Compound, Symmetry, System, Method, Result
Σ7 (321) symmetric tilt boundary about [-111] in CsCl-type RuAl with chlorine in place of aluminum, -, 1.0 solute atoms per nm², DFT-r2SCAN, minimum Cl-Ru distance 2.31 angstrom; minimum Cl-Al distance 2.74 angstrom; q_Bader(Cl solute) -0.61 e; additional expansion perpendicular to the boundary plane vs. the clean boundary 0.03 angstrom
RuSi, Pm-3m, "Cl trapped at a vacancy of Si, Cl next to 8 Ru and 6 Si", DFT-r2SCAN, minimum Cl-Ru distance 2.63 angstrom; minimum Cl-Si distance 2.95 angstrom; d(Cl–V_Si) with the vacancy at the nearest ideal Si site 0.00 angstrom